With transition-state theory on HSE06-D3(BJ)//r²SCAN+rVV10, we obtain for the reaction SiH2Cl2(g) → SiH2Cl* + Cl* (dissociative adsorption) at the two atoms of one dimer (bare Si and bare Si) on H/Si(001)-(2×1), H-covered everywhere but the reaction site (2.36 nm² supercell) (remark: r2SCAN+rVV10 missed its lab check on barriers) a log10 r (r in s⁻¹ per free site), from the gas phase at 1 Torr and 400 °C of 4.5, a log10 r (r in s⁻¹ per free site), from the gas phase at 1 Torr and 600 °C of 3.8, a log10 r (r in s⁻¹ per free site), from the gas phase at 1 Torr and 800 °C of 3.4 and a log10 r (r in s⁻¹ per free site), from the gas phase at 1 Torr and 1000 °C of 3.2.